{"compound": "3-layer stack of BN in Ab Ca Ab stacking", "system": "stacking listed bottom to top, anions in uppercase, symmetric dual-gate doping, electronic temperature 300 K, fixed atomic positions", "method": "rev-vdW-DF2", "remark": "not checked against measurements", "share of the carriers on layer 1 from the bottom with 0.3×10¹³ holes per cm²": 0.14, "share of the carriers on layer 2 from the bottom with 0.3×10¹³ holes per cm²": 0.72, "share of the carriers on layer 3 from the bottom with 0.3×10¹³ holes per cm²": 0.14}
{"compound": "a 3-layer stack of MoSe2 in AbA BcB AbA stacking", "system": "sites lettered from the bottom, anions in capitals, doped by two symmetric gates, carriers at 300 K, atoms held fixed", "method": "LDA", "remark": "not checked against measurements", "share of the carriers on layer 1 from the bottom with 0.3×10¹³ holes per cm²": 0.19, "share of the carriers on layer 2 from the bottom with 0.3×10¹³ holes per cm²": 0.61, "share of the carriers on layer 3 from the bottom with 0.3×10¹³ holes per cm²": 0.19, "share of the carriers on layer 1 from the bottom with 0.3×10¹³ electrons per cm²": 0.30, "share of the carriers on layer 2 from the bottom with 0.3×10¹³ electrons per cm²": 0.40, "share of the carriers on layer 3 from the bottom with 0.3×10¹³ electrons per cm²": 0.30}
{"compound": "a 3-layer stack of MoS2 in AbA BcB AbA stacking", "system": "sites lettered from the bottom, anions in capitals, doped by two symmetric gates, carriers at 300 K, atoms held fixed", "method": "LDA", "remark": "not checked against measurements", "share of the carriers on layer 1 from the bottom with 0.3×10¹³ holes per cm²": 0.20, "share of the carriers on layer 2 from the bottom with 0.3×10¹³ holes per cm²": 0.61, "share of the carriers on layer 3 from the bottom with 0.3×10¹³ holes per cm²": 0.20, "share of the carriers on layer 1 from the bottom with 0.3×10¹³ electrons per cm²": 0.31, "share of the carriers on layer 2 from the bottom with 0.3×10¹³ electrons per cm²": 0.38, "share of the carriers on layer 3 from the bottom with 0.3×10¹³ electrons per cm²": 0.31}
{"compound": "3-layer stack of InSe in AbbA BccB AbbA stacking", "system": "stacking listed bottom to top, anions in uppercase, symmetric dual-gate doping, electronic temperature 300 K, fixed atomic positions", "method": "rev-vdW-DF2", "remark": "not checked against measurements", "share of the carriers on layer 1 from the bottom with 0.3×10¹³ holes per cm²": 0.26, "share of the carriers on layer 2 from the bottom with 0.3×10¹³ holes per cm²": 0.47, "share of the carriers on layer 3 from the bottom with 0.3×10¹³ holes per cm²": 0.26, "share of the carriers on layer 1 from the bottom with 0.3×10¹³ electrons per cm²": 0.31, "share of the carriers on layer 2 from the bottom with 0.3×10¹³ electrons per cm²": 0.37, "share of the carriers on layer 3 from the bottom with 0.3×10¹³ electrons per cm²": 0.31}
{"compound": "3L-WSe₂ in the AbA-BcB-AbA configuration", "system": "stacking listed bottom to top, anions in uppercase, symmetric dual-gate doping, electronic temperature 300 K, fixed atomic positions", "method": "LDA", "remark": "not checked against measurements", "share of the carriers on layer 1 from the bottom with 0.3×10¹³ holes per cm²": 0.20, "share of the carriers on layer 2 from the bottom with 0.3×10¹³ holes per cm²": 0.61, "share of the carriers on layer 3 from the bottom with 0.3×10¹³ holes per cm²": 0.20, "share of the carriers on layer 1 from the bottom with 0.3×10¹³ electrons per cm²": 0.30, "share of the carriers on layer 2 from the bottom with 0.3×10¹³ electrons per cm²": 0.40, "share of the carriers on layer 3 from the bottom with 0.3×10¹³ electrons per cm²": 0.30}